Simulation summary

PBE run on monoclinic GePt4Si3 (Pm, monoclinic), under biaxial strain of -1.5% in the (001) plane finished: mean atomic volume = 15.5 Å^3/atom
PBEsol run on Ti2N2S (Cmc21) finished: calculated density = 2.932 g/cc, average nearest-neighbor distance = 1.968 Å, lattice parameter along the a axis = 11.30 Å, length of lattice vector b = 5.900 Å, unit-cell edge length c = 5.296 Å, average distance from the S site to its 2 nearest neighbors = 2.279 Å
r2SCAN run on tetragonal BiKO6Zr2 (I-42m, tetragonal) (remark: doubtful) finished: direction-averaged hole mass mh (harmonic mean) = 1.571 m_e
LDA run on Ga2TeSe (Cm) finished: direction-averaged hole mass mh (harmonic mean) = 0.144 m_e
PBE run on hexagonal CuHf5Sn3 (P63/mcm, hexagonal), under biaxial strain of +2% in the (0001) plane finished: calculated Eg = 0.00 eV
PET-OMAD-S (machine-learned potential) run on rhombohedral GeMo3Ta3Zn (R3, rhombohedral) (remark: without LO-TO splitting) finished: highest optical phonon frequency at Γ = 252 1/cm
PBEsol run on Si2Bi3PO14 (P1) finished: calculated density = 6.058 g/cc, average nearest-neighbor distance = 1.760 Å, lattice parameter along the a axis = 5.205 Å, length of lattice vector b = 6.254 Å, unit-cell edge length c = 8.029 Å, average distance from the Bi site to its 4 nearest neighbors = 2.103 Å
r²SCAN+rVV10 run on monoclinic Te4TiZn (P2/m, monoclinic) (remark: doubtful: it includes the strain energy of another functional's geometry) finished: formation energy per atom = -0.41 eV/atom
HSE06 run on cubic AuRb (Pm-3m, cubic) finished: calculated Eg = 0.53 eV
PET-OMat-S (machine-learned potential) run on hexagonal MoN2Ta (P-6m2, hexagonal) finished: mean atomic volume = 10.5 Å^3/atom
MACE-MPA-0 (machine-learned potential) run on trigonal As5Ga2In4P (P3m1, trigonal), under 4.5 GPa pressure finished: mean atomic volume = 25.4 Å^3/atom
PBE run on cubic F3RbZn, under biaxial strain of +1% in the (111) plane finished: strain energy = 1.118 meV per atom, average in-plane normal stress (+ tensile, − compressive) = 1.232 GPa